CoTeCl (space group P6₃/mmc)
functional: r2SCAN+rVV10
theoretical density: 5.42 g/cm³
signed distance to the hull of all other phases (positive above): 162 meV per atom
crystal binding energy relative to isolated atoms: 3.41 eV per atom

BaZnSb2 (space group P4/nmm)
functional: DFT (r2SCAN)
theoretical density: 6.10 g/cm³
signed distance to the hull of all other phases (positive above): 9 meV per atom
crystal binding energy relative to isolated atoms: 2.90 eV per atom
DOS(EF): 0.10 per eV per atom
experiment: BaZnSb2 (SrZnBi2 type, I4/mmm): density = 6.12 g/cm³ (single crystal, X-ray density, X-ray diffraction)

Cu2IrO3 (space group C2/m)
functional: DFT (r2SCAN)
theoretical density: 8.64 g/cm³
signed distance to the hull of all other phases (positive above): 114 meV per atom
crystal binding energy relative to isolated atoms: 4.54 eV per atom
DOS(EF): 0.31 per eV per atom

MoVCrO₆ (space group P4₂nm)
functional: r2SCAN+U
theoretical density: 5.27 g/cm³

tellurium diiodide (space group Pnma)
functional: r2SCAN+rVV10
theoretical density: 5.02 g/cm³
crystal binding energy relative to isolated atoms: 1.72 eV per atom
DOS(EF): 0.462 per eV per atom

TlCa2AsTe4 (space group Cm)
functional: DFT (r2SCAN)
theoretical density: 5.57 g/cm³
signed distance to the hull of all other phases (positive above): 28 meV per atom
crystal binding energy relative to isolated atoms: 3.28 eV per atom

westerveldite (iron arsenide)
functional: DFT (r2SCAN)
theoretical density: 7.75 g/cm³
signed distance to the hull of all other phases (positive above): -5 meV per atom
crystal binding energy relative to isolated atoms: 3.87 eV per atom
DOS(EF): 0.07 per eV per atom
experiment: density = 7.8 g/cm³

MnB2O4 (space group I422)
functional: r2SCAN+U
theoretical density: 3.81 g/cm³

Pd₂CoH₂ (space group I4/mmm)
functional: DFT-PBE
theoretical density: 9.30 g/cm³
signed distance to the hull of all other phases (positive above): 173 meV per atom
crystal binding energy relative to isolated atoms: 3.29 eV per atom
DOS(EF): 0.70 per eV per atom

CuTlS (space group Pnma)
functional: DFT (r2SCAN)
theoretical density: 6.94 g/cm³
signed distance to the hull of all other phases (positive above): 27 meV per atom
crystal binding energy relative to isolated atoms: 3.31 eV per atom

Be₃NiP₂ (space group Pn-3m)
functional: DFT (r2SCAN)
theoretical density: 3.59 g/cm³
signed distance to the hull of all other phases (positive above): 181 meV per atom
crystal binding energy relative to isolated atoms: 4.01 eV per atom
DOS(EF): 0.01 per eV per atom

Pt₇Y₆As₅ (space group P-62m)
functional: DFT (r2SCAN)
theoretical density: 10.33 g/cm³
crystal binding energy relative to isolated atoms: 5.69 eV per atom
DOS(EF): 0.20 per eV per atom

Rb2Tl2Al3F13 (space group P21/m)
functional: r2SCAN+rVV10
theoretical density: 4.85 g/cm³
crystal binding energy relative to isolated atoms: 4.84 eV per atom

FeNi₂SbO₆ (space group R3)
functional: r2SCAN+U
theoretical density: 6.16 g/cm³

NaBC₂O₆ (space group C2)
functional: DFT (r2SCAN)
theoretical density: 2.19 g/cm³
signed distance to the hull of all other phases (positive above): 5 meV per atom
crystal binding energy relative to isolated atoms: 5.77 eV per atom

Au₂HgO₄ (space group I4₁/a)
functional: DFT (r2SCAN)
theoretical density: 11.80 g/cm³
signed distance to the hull of all other phases (positive above): -74 meV per atom
crystal binding energy relative to isolated atoms: 2.96 eV per atom